Computed values

compound; symmetry; case; functional; remark; local Arrhenius slope at 300 °C, as an activation energy, of the net-transport (not tracer) diffusivity of Au in the b direction [eV]; base-10 logarithm of the net-transport diffusion coefficient of gold along [010], as distinct from its tracer value, in cm²/s at 100 °C; base-10 logarithm of the net-transport diffusion coefficient of gold along [010], as distinct from its tracer value, in cm²/s at 300 °C; base-10 logarithm of the net-transport diffusion coefficient of gold along [010], as distinct from its tracer value, in cm²/s at 400 °C
AuAl; P2_1/m; 0.2 at% Al above stoichiometry, axes chosen so that β = 92°; RPBE + transition-state theory with r2SCAN vibrations; "the same calculation in r2SCAN missed its lab check on diffusion in compounds; a lower path may exist"; 0.96; -16.6; -12.5; -11.2